{"compound": "reaction MoCpN(CO)2* → MoN(CO)2* + (Cp)* on Mo(110)", "method": "rev-vdW-DF2", "remark": "this method puts whole depositions too far uphill", "reaction energy at infinite separation of the adsorbed species [eV]": 0.70}
{"compound": "bare tungsten(110)", "system": "reaction MoCl5 → MoCl4* + Cl* at a full inhibitor layer of 2,2,6,6-tetramethyl-3,5-heptanedione (enol) (bound by Hthd → C11H19O2* + ½ H2; 1.3 per nm²), less one molecule per cell,, 1.48 nm² cell", "method": "rev-vdW-DF2//r2SCAN+rVV10", "remark": "not checked against measurements; other bonds change too", "reaction energy from the separated reactants to the adsorbed products [eV]": -7.10}
{"compound": "splitting of Ru(C2H4)F4* into co-products RuF4* and C2H4* on the (0001) face of ruthenium", "method": "rev-vdW-DF2", "remark": "this method puts whole depositions too far uphill", "reaction energy at infinite separation of the adsorbed species [eV]": -0.28}
{"compound": "reaction Ti(N(CH3)2)3(Cp)* → Ti(N(CH3)2)2(Cp)* + N(CH3)2* on N/Ti-terminated TiN(100)", "method": "r2SCAN+rVV10//rev-vdW-DF2", "remark": "this method puts whole depositions too far uphill", "reaction energy at infinite separation of the adsorbed species [eV]": -1.88}